At the r²SCAN level, NaCaLaCl$_6$ in P3 shows a formation energy of -2.61 eV per atom.

According to HSE, Y$_2$AgF$_8$ in C2/m has a formation energy of -3.37 eV per atom.

At the rVV10 level, MoReS$_3$Te in P3m1 shows a formation energy of -0.49 eV per atom.

At the HSE level, Ti$_3$NbPdPt in I4/mmm shows a formation energy of -0.56 eV per atom.

According to PBEsol+D3(BJ), KNa$_2$TlCl$_4$ in P2/m (remark: doubtful: it includes the strain energy of another functional's geometry) has a formation energy of -1.73 eV per atom.

At the r²SCAN-L level, WNiCu$_2$ in P4mm shows a formation energy of 0.12 eV per atom.

At the r²SCAN level, Pb2Hg2Zn3Te7 in R3m shows a formation energy of -0.33 eV per atom.

At the GGA-PBEsol level, strontium aluminate in Fd-3m shows a formation energy of -2.84 eV per atom. In the lab, SrAl2O4 (SOL-A) shows a formation enthalpy of -559.4 kcal/mol (298 K).

At the PET-OMat-S (machine-learned potential) level, ZrTiBSe in R3m shows a formation energy of -0.95 eV per atom.

At the GGA-PBEsol level, MoSi2-type Ti$_2$Zn shows a formation energy of -0.17 eV per atom.

At the MS-B86bl level, K$_2$HfWO$_6$ in Fm-3m shows a formation energy of -2.40 eV per atom.

According to HSE06+D3(BJ), Y$_2$LuF$_3$Br$_6$ in C2/m has a formation energy of -2.97 eV per atom.